{"formula": "SrCu2Ga5", "sg": "Immm, orthorhombic", "xc": "r²SCAN", "absorption of a small sphere in water (400 to 700 nm) [μm²/μm³]": 11, "absorption of a small sphere in water (700 to 1350 nm) [μm²/μm³]": 3.6}